According to OFR2, Hf2V3Pt (R-3m) has a D(E) averaged from about 0.2 eV below to about 0.2 eV above E_F of 0.804 states/eV per atom.
According to HSE06, C11b Cr2Al (I4/mmm) has a D(E) averaged from about 0.2 eV below to about 0.2 eV above E_F of 0.456 states/eV per atom and an average Fermi velocity of 5.012 10⁵ m/s.
According to optB88-vdW, WRh (Pmma) ((010) plane strained biaxially by -1.2%) has a D(E) averaged from about 0.2 eV below to about 0.2 eV above E_F of 0.713 states/eV per atom and an average Fermi velocity of 5.292 10⁵ m/s.
At the SCAN level, PtZnIn (F-43m) shows a D(E) averaged from about 0.2 eV below to about 0.2 eV above E_F of 0.373 states/eV per atom and an average Fermi velocity of 10.72 10⁵ m/s.
According to WC, YCu2In (Fm-3m) (same cell size and shape as HfCu2In) has a D(E) averaged from about 0.2 eV below to about 0.2 eV above E_F of 0.309 states/eV per atom and an average Fermi velocity of 6.923 10⁵ m/s.
At the PBEsol level, Ga3BN2P2 (P3m1) shows a D(E) averaged from about 0.2 eV below to about 0.2 eV above E_F of 0.059 states/eV per atom, a G_Hill of 75.32 GPa, a polycrystalline Young's modulus (Hill) of 190.6 GPa, a c11 of 235.2 GPa, a c12 of 83.96 GPa and a c13 of 64.69 GPa.
According to HSE06, HfTi2B6 (P6/mmm) (same cell size and shape as HfZr2B6) has a D(E) averaged from about 0.2 eV below to about 0.2 eV above E_F of 0.117 states/eV per atom.
At the AM05 level, TiNbSi2 (Immm) shows a D(E) averaged from about 0.2 eV below to about 0.2 eV above E_F of 0.481 states/eV per atom and an average Fermi velocity of 5.449 10⁵ m/s.
At the r²SCAN level, ZrTi4C5 (I4/m) (same cell size and shape as TaTi4C5) shows a D(E) averaged from about 0.2 eV below to about 0.2 eV above E_F of 0.125 states/eV per atom.
According to LDA, 3R-NbSe2 (R3m) (+1% biaxial strain in the (0001) plane) has a D(E) averaged from about 0.2 eV below to about 0.2 eV above E_F of 0.904 states/eV per atom, an average Fermi velocity of 2.631 10⁵ m/s, a strain energy of 2.345 meV per atom and a mean in-plane stress σ_∥ (positive = tensile) of 1.863 GPa.
According to HSE06, KMnSe2 (I-4m2) (remark: doubtful: it relaxed to a cell whose proportions differ from the given one's by over 8%) has a D(E) averaged from about 0.2 eV below to about 0.2 eV above E_F of 0.259 states/eV per atom, a spin polarization around the Fermi energy of 100 % and a maximum site-projected spin moment of 4.382 μ_B.
At the WC+SOC level, Zn2ScSn (P4/mmm) shows a D(E) averaged from about 0.2 eV below to about 0.2 eV above E_F of 0.299 states/eV per atom and an average Fermi velocity of 8.105 10⁵ m/s.